Computed values

1. MnP-type PdGe (Pnma), -1% biaxial strain in the (010) plane: PBE DOS near EF (about ±0.2 eV) 0.278 states/eV per atom